## normal Hf-O bond in the near-interface region of HfO₂ on Ge(001), 1.8 Å into the amorphous HfO2 from interface 1, the upper (001) face of Ge against HfO2, total charge 0, reaction: Hf-O + H2 → Hf-H + H-O
HISS results
remark: one path at one site in one model; an end point may not be fully relaxed; not checked against measurements
energy of the initial state relative to the neutral site alone and H2 in the gas: 0.27 eV
energy of the final state relative to the neutral site alone and H2 in the gas: 1.40 eV

## regular Al–O bond near the Al₂O₃/In₀.₅Ga₀.₅As(110) interface, 1.8 Å into the amorphous Al2O3 from interface 1, the upper (110) face of In0.5Ga0.5As against Al2O3, total charge 0, reaction: Al-O + H2 → Al-H + H-O
RPBE results
remark: one path at one site in one model; may include a change elsewhere in the stack; not checked against measurements
energy of the initial state relative to the neutral site alone and H2 in the gas: 0.66 eV
energy of the final state relative to the neutral site alone and H2 in the gas: 1.62 eV

## O vacancy near the interface of orthorhombic HfO₂(100) on amorphous SiO₂, 5.0 Å into the amorphous SiO2 from interface 1, total charge 0, reaction: Si-Si + H2 → Si-H + H-Si
r2SCAN+rVV10 results
remark: one path at one site in one model; may include a change elsewhere in the stack; not checked against measurements
energy of the initial state relative to the neutral site alone and H2 in the gas: -0.09 eV
energy of the transition state relative to the neutral site alone and H2 in the gas: 1.91 eV
energy of the final state relative to the neutral site alone and H2 in the gas: -0.93 eV

## oxygen vacancy near the a-SiO₂/β-Ga₂O₃(-201) interface, 0.4 Å into the amorphous SiO2 from interface 1, total charge 0, reaction: the O vacancy + H2 → 2 H on its cations
r²SCAN results
remark: one path at one site in one model; not checked against measurements
energy of the initial state relative to the neutral site alone and H2 in the gas: 0.33 eV
energy of the transition state relative to the neutral site alone and H2 in the gas: 0.76 eV
energy of the final state relative to the neutral site alone and H2 in the gas: -2.21 eV

## vacant O site near the junction of HfSiO₄ with the (001) surface of Si, 2.7 Å into the amorphous HfSiO4 from interface 1, the upper (001) face of Si against HfSiO4, total charge 0, reaction: the O vacancy + H2 → 2 H on its cations
HSE06 results
remark: one path at one site in one model; an end point may not be fully relaxed; not checked against measurements
energy of the initial state relative to the neutral site alone and H2 in the gas: 0.20 eV

## oxygen vacancy close to the interface between SiO₂ and the polar faces of 4H-SiC (model 3), 0.7 Å into the amorphous SiO2 from interface 1, the Si face, (0001), of 4H-SiC against SiO2, total charge 0, reaction: among the atoms of Si-Si + H2, a step that breaks H-H and forms Si-H and Si-H
HISS results
remark: one path at one site in one model; not checked against measurements
energy of the initial state relative to the neutral site alone and H2 in the gas: 0.00 eV
energy of the final state relative to the neutral site alone and H2 in the gas: -2.35 eV

## an O vacancy near the interface of amorphous Y2O3 on amorphous SiO2, 0.7 Å into the amorphous Y2O3 from interface 1, total charge 0, reaction: the O vacancy + H2 → 2 H on its cations
r²SCAN results
remark: one path at one site in one model; the H2 is bound to the site; the start is hardly a minimum; not checked against measurements
energy of the initial state relative to the neutral site alone and H2 in the gas: 0.79 eV

## O vacancy near the interface of SiO₂ on relaxed Si₀.₅Ge₀.₅(001), 0.1 Å into the Si0.5Ge0.5 from interface 1, total charge 0, reaction: Si-Si + H2 → Si-H + H-Si
r2SCAN+rVV10 results
remark: one path at one site in one model; the reactants have a lower arrangement; not checked against measurements
energy of the initial state relative to the neutral site alone and H2 in the gas: 0.66 eV

## regular Ga–O bond, near-interface, SiO₂ on GaN polar faces, 0.0 Å into the GaN from interface 1, the Ga face, (0001), of GaN against SiO2, total charge 0, reaction: Ga-O + H2 → Ga-H + H-O
r2SCAN+rVV10 results
remark: one path at one site in one model; an end point may not be fully relaxed; not checked against measurements
energy of the initial state relative to the neutral site alone and H2 in the gas: -0.14 eV
energy of the transition state relative to the neutral site alone and H2 in the gas: -0.02 eV
energy of the final state relative to the neutral site alone and H2 in the gas: -0.96 eV

## O vacancy near the interface of orthorhombic Hf₀.₅Zr₀.₅O₂(100) on amorphous Al₂O₃, 2.3 Å into the amorphous Al2O3 from interface 1, total charge 0, reaction: the O vacancy + H2 → 2 H on its cations
RPBE results
remark: one path at one site in one model; not checked against measurements
energy of the initial state relative to the neutral site alone and H2 in the gas: 1.04 eV
energy of the transition state relative to the neutral site alone and H2 in the gas: 1.88 eV
energy of the final state relative to the neutral site alone and H2 in the gas: -0.05 eV